DFT results

CaBe2CS (space group P3m1) (+3.6% (0001) biaxial strain) was studied in PBE0@PBE, where its computed direct band gap equals 4.174 eV.
Within r2SCAN+rVV10, H-LaBO3 (space group P21/m) is found to have a computed direct band gap of 4.941 eV.